Computed values

Q: What does hybrid DFT (HSE06) give for the complex formed by a nitrogen-for-oxygen substitution and a vacant oxygen site in rhombohedral perovskite lanthanum aluminium oxide (remark: shallow levels aren't counted)?
A: The most negative thermodynamically stable charge state is -1 e.

Task: estimate the hybrid DFT (HSE06) result for Al on Si's site next to La on Hf's site in HfSiO4 [I41/amd] (remark: Al_Si–La_Hf can rearrange into a lower defect; shallow levels aren't counted).
Answer: most negative thermodynamically stable charge state -2 e